First-principles data

1. Ba₃In₄O₉ (R32): r2SCAN0 calculated Eg (direct) 4.32 eV, D_calc 6.98 g/cc, decomposition energy (negative if stable) 17 meV atom⁻¹
2. CuO₄P (C2/c): HSE06 hybrid DFT calculated Eg (direct) 2.27 eV
3. Gd2WO6 (P212121): HSE06 hybrid DFT calculated Eg (direct) 4.95 eV, calculated band gap including spin-orbit coupling 4.87 eV
4. ZrV3O9 (C2/c): HSE06 hybrid DFT calculated Eg (direct) 1.31 eV